Simulation summary

MgPt₇Sb₂P₂ (C2/m), Bi(Sb) center, site fraction 1/8 | r²SCAN | lattice parameter along the a axis: 5.498 angstrom | b: 5.497 angstrom | c-axis length: 14.80 angstrom | mean distance between the dopant and its 5 nearest neighbours: 2.837 angstrom | change in cell volume per atom: 0.393 %
SrMgAlSn₂ (I4̄m2), Bi(Sn) center, site fraction 1/10 | MGGAC | density of states N(E) averaged over approximately EF ± 0.4 eV: 0.277 states/eV per atom
Ag₁₀AlCd (C2/m) | MACE-MPA-0 (machine-learned potential) | polycrystalline transverse sound velocity: 1.549 km s⁻¹ | θD from elastic constants: 198.5 K
Pt₃Ni₂CuAl₉ (P3m1), Au(Pt) center (site 1 of 3), site fraction 1/9 | HSE06 | density of states N(E) averaged over approximately EF ± 0.4 eV: 0.162 states/eV per atom
Ti₃Al (P6₃/mmc), Rh(Ti) center, site fraction 1/18 | HSE06 (remark: doubtful: it includes the strain energy of another functional's geometry) | substitutional energy: -0.86 eV
Ag₆Cu (R3̄m) | HISS | calculated band-gap energy: 0.00 eV
Cd4ZnSe2Te3 (Imm2), (010) surface, 6.6 Å film | r2SCAN+SOC (remark: doubtful: it includes the strain energy of another functional's geometry) | E_surf: 0.33 J/m^2
TaSiGe (P3₁12) | r²SCAN | bulk modulus: 179 GPa
HfTeSe₄ (P2/m), two-dimensional structure, N = 3 layers | r2SCAN+D3(BJ) | average nearest-neighbor distance: 2.697 angstrom | thickness between the outermost atoms: 15.54 angstrom | average spacing between neighboring layers: 6.173 angstrom
rutile VO2 (P42/mnm), Mo substituting for V, 1 in 8 | r2SCAN+rVV10 | density of states N(E) averaged over approximately EF ± 0.4 eV: 0.377 states/eV per atom | spin polarization near the Fermi level: 96.98 % | total spin magnetic moment of the cell: 9 μ_B | maximum site-projected spin moment: 1.201 μ_B
ZrAgZnSn (Pmmm), Ge substituting for Sn, 1 in 8 | r2SCAN+rVV10 | substitutional energy: -0.05 eV
Sr₂IrAuIn₄ (010) surface (Amm2), 6.7 Å thin film | r²SCAN | average nearest-neighbor distance: 2.831 angstrom | film thickness (nucleus to nucleus): 4.857 angstrom | shortest interatomic distance d_min: 2.687 angstrom